Q: What does HSE give for the S-S pair (SO–SO) in ZnO (charge +1, spin 1/2, about Cs symmetry, nucleus: S with 4 Zn at 2.27 to 2.34 Å, part of the defect and with the most spin, mean of 2 alike) (remark: this charge is never the stable one; the isotropic part lacks core polarization)?
A: The smallest-magnitude principal value of the ³³S hyperfine tensor is -6.78 MHz, the intermediate-magnitude principal value of the ³³S hyperfine tensor is -6.92 MHz and the ³³S principal hyperfine coupling constant of largest magnitude is 108 MHz.

Task: estimate the HSE result for the Li-S pair (LiGa–SN) in GaN (charge 0, spin 1/2, about Cs symmetry, nucleus: S with 3 Ga at 2.23 to 2.25 Å and 1 Li at 2.25 Å, part of the defect, 3.19 Å from the atom with the most spin) (remark: the isotropic part lacks core polarization).
Answer: smallest-magnitude principal value of the ³³S hyperfine tensor 7.55 MHz, intermediate-magnitude principal value of the ³³S hyperfine tensor 7.69 MHz and ³³S principal hyperfine coupling constant of largest magnitude 18.1 MHz

Task: estimate the HSE result for the In-S pair (InHf–SO) in monoclinic HfO2 [P2_1/c] (charge 0, spin 1/2, on the O site with 3 Hf at a mean 2.08 Å, about C1 symmetry, nucleus: S with 1 In at 2.36 Å, 2 O at 2.36 to 2.62 Å and 3 Hf at 2.46 to 2.84 Å, part of the defect and with the most spin) (remark: this charge is never the stable one; the isotropic part lacks core polarization).
Answer: smallest-magnitude principal value of the ³³S hyperfine tensor -12.4 MHz, intermediate-magnitude principal value of the ³³S hyperfine tensor -13.2 MHz and ³³S principal hyperfine coupling constant of largest magnitude 138 MHz

Q: What does HSE give for substitutional S (SC) in C [Fd-3m] (charge +1, spin 1/2, about C3v symmetry, nucleus: S with 4 C at 1.69 to 1.82 Å, part of the defect and with the most spin) (remark: the isotropic part lacks core polarization)?
A: The smallest-magnitude principal value of the ³³S hyperfine tensor is 28.8 MHz, the intermediate-magnitude principal value of the ³³S hyperfine tensor is 28.8 MHz and the ³³S principal hyperfine coupling constant of largest magnitude is 131 MHz.